compound & symmetry & method & result & measured \\
\hline
orthorhombic LiCuZnAl$_2$Se$_2$S$_3$ & C222$_1$ & HSE06 & calculated smallest valence-to-conduction band separation at the same k-point 3.25 eV; mass per unit volume 3.59 g/cm^3; formation energy ΔE$_{cp}$ relative to the most competing phases 17 meV/atom & - \\
monoclinic Mg$_4$CdIn$_2$Ga$_4$O$_8$(PO$_4$)$_4$ & C2/m & HSE06 & calculated smallest valence-to-conduction band separation at the same k-point 4.40 eV; bandgap calculated with spin–orbit coupling (SOC) 4.40 eV & - \\
Cd3(BO3)2 & Pnnm & HSE06 & calculated smallest valence-to-conduction band separation at the same k-point 3.23 eV; bandgap calculated with spin–orbit coupling (SOC) 3.23 eV & - \\
orthorhombic RbCaReO$_5$ & Cmcm & HSE06 & calculated smallest valence-to-conduction band separation at the same k-point 3.33 eV & - \\
rhombohedral TlSbO$_3$ & R3m & HSEsol & calculated smallest valence-to-conduction band separation at the same k-point 2.11 eV; bandgap calculated with spin–orbit coupling (SOC) 1.64 eV; mass per unit volume 8.66 g/cm^3; formation energy ΔE$_{cp}$ relative to the most competing phases 59 meV/atom & - \\
orthorhombic BiAlO$_3$ & Pmc2$_1$ & HSE06 & calculated smallest valence-to-conduction band separation at the same k-point 3.61 eV & - \\
Hg2ZnTe3 & Cc & HSE06 & calculated smallest valence-to-conduction band separation at the same k-point 0.66 eV; bandgap calculated with spin–orbit coupling (SOC) 0.36 eV & - \\
NaAlTe2 & I4/mcm & HSE06 & calculated smallest valence-to-conduction band separation at the same k-point 2.03 eV; bandgap calculated with spin–orbit coupling (SOC) 1.92 eV & - \\
orthorhombic KGd$_3$O$_2$NI$_3$ & Fmmm & HSE06 & calculated smallest valence-to-conduction band separation at the same k-point 3.16 eV; bandgap calculated with spin–orbit coupling (SOC) 3.12 eV & - \\
monoclinic CuCd$_2$GaS$_4$ & P2 & HSE06 & calculated smallest valence-to-conduction band separation at the same k-point 1.32 eV; bandgap calculated with spin–orbit coupling (SOC) 1.32 eV & - \\
trigonal Sc(SH)S & P3m1 & HSE06 & calculated smallest valence-to-conduction band separation at the same k-point 3.83 eV & - \\
rhombohedral LaNiO$_3$ & R$\bar{3}$ & HSE06 & calculated smallest valence-to-conduction band separation at the same k-point 2.26 eV; mass per unit volume 7.24 g/cm^3; formation energy ΔE$_{cp}$ relative to the most competing phases 18 meV/atom & LaNiO3 (rhombohedral, R-3c): density 7.219 g/cm³ \\